| Crystal | System | Theory | Remark | Result |
|---|---|---|---|---|
| acetylacetone (enol) adsorbed on amorphous SiO2 with 2.1 OSiMe3 and 2.1 OH per nm² | coverage 0.69 per nm², intact | RPBE-D3//r²SCAN+rVV10 | not checked against measurements; one small patch, and a learned potential made the glass; the surface is metastable, as it has a lower form; at best metastable, as a reacted form is lower in r2SCAN+rVV10 | E_ads (negative for stable adsorption) -0.66 eV |
| Hf(MeCp)2Me(OMe) adsorbed on bare Ru(0001) | coverage 0.63 per nm², intact | vdW-DF2 | the same calculation in r2SCAN+rVV10 missed its lab check; partly dissociated, with a bond stretched by over 18%; at best metastable, as a reacted form is lower in r2SCAN+rVV10 | E_ads (negative for stable adsorption) -0.81 eV |
| MoOF2 adsorbed on Mo(110) precovered with 10.7 O per nm² | 1.12 nm² cell | RPBE//rev-vdW-DF2 | the same calculation in rev-vdW-DF2 missed its lab check on clean surfaces; the layer rearranges into a higher form than its reference, and a lower one may exist; an adsorbed state may be short-lived; the layer has a lower arrangement that the search missed | adsorption energy (negative values indicate binding) -1.57 eV; adsorption energy relative to that on the clean surface (positive = destabilized) 1.52 eV |
| XeF2 on hydroxylated m-HfO2 (-111) with 2.3 on-top OH, 2.3 bridging OH and 2.3 co-adsorbed H2O molecules per nm² | coverage 0.76 per nm², intact | r²SCAN+rVV10 | not checked against measurements; at best metastable, as a reacted form is lower in r2SCAN+rVV10 | E_ads (negative for stable adsorption) -0.59 eV |